Q: What does HSE06 give for kesterite Cu2ZnSiS4 (space group I-4)?
A: The theoretical electronic band gap is 3.0 eV.
In experiments on Cu2ZnSiS4 (wurtz-stannite, Pmn21), the band gap is 3.1 eV (indirect, E parallel to c, extrapolated to 0 K).

Q: What does G0W0 with spin-orbit coupling give for TlRbSiS3 (space group C2/m, No. 12)?
A: The theoretical electronic band gap is 3.9 eV.

Task: estimate the r2SCAN+rVV10 result for VCaOS2 (space group C2/m, No. 12).
Answer: theoretical electronic band gap 0.0 eV

Task: estimate the HSE06 result for Gd3AsS2 (space group P-3m1, No. 164).
Answer: theoretical electronic band gap 0.0 eV

Q: What does r2SCAN give for W3MgN4 (space group Pm-3m, No. 221)?
A: The theoretical electronic band gap is 0.0 eV.

Q: What does HSE06 give for Cs2U3O14Te2 (space group P-1, No. 2)?
A: The theoretical electronic band gap is 4.0 eV.

Q: What does HSE06 give for TbHI2 (space group R3m, No. 160) (remark: 4f levels left out)?
A: The theoretical electronic band gap is 3.8 eV.

Q: What does HSE06+D3 give for α-GaGeTe?
A: The theoretical electronic band gap is 0.7 eV.

Q: What does r2SCANh give for VIrO5 (space group C2/c, No. 15)?
A: The theoretical electronic band gap is 0.9 eV.

Q: What does r2SCANh give for montroydite (HgO) (space group Pnma)?
A: The theoretical electronic band gap is 2.4 eV.
As measured, it has a band gap of 1.9 eV (montroydite).

Q: What does r2SCAN+rVV10 give for RhHoSr3O6 (space group R-3c, No. 167) (remark: 4f levels left out)?
A: The theoretical electronic band gap is 2.6 eV.

Task: estimate the B3LYP result for scheelite-type MoBaO4 (space group I41/a, No. 88).
Answer: theoretical electronic band gap 5.9 eV
Experimentally, it has an optical gap of 4.47 eV (scheelite, powder, ball-milled 30 min at 850 rpm, crystallite size 27 nm, UV-Vis absorption).

Task: estimate the r2SCAN+U result for NiSiO3 (space group C2/c, No. 15).
Answer: theoretical electronic band gap 3.6 eV

Task: estimate the HSE06 result for witherite (BaCO3) (space group Pnma).
Answer: theoretical electronic band gap 6.3 eV

Q: What does HSE06 give for LiNbO3-type ZnTiO3 (space group R3c)?
A: The theoretical electronic band gap is 4.5 eV.
When ZnTiO3 (R-3) is measured, the band gap is 3.06 eV.

Task: estimate the HSE06 result for SnHgCu2SeS3 (space group Cm, No. 8).
Answer: theoretical electronic band gap 0.6 eV